Calculated properties

The band of the Si-Cl stretch of Cl bonded to Si (mixed with the antisymmetric Si-C stretch of C bonded to four Si; skeletal bend at C bonded to four Si; the higher in wavenumber of 2 such; one mode per cell) at the reacting site after the step SiH2Cl2(g) → SiH2Cl* + Cl* (at the two atoms of one dimer (bare Si and bare C)) on Si (001) (2×1 phase, H-capped elsewhere) (2.4 nm² cell) was studied in rev-vdW-DF2 (remark: not checked against measurements; the product may have lower forms), where its per-cell infrared absorption intensity for light polarized normal to the surface equals 29 km/mol.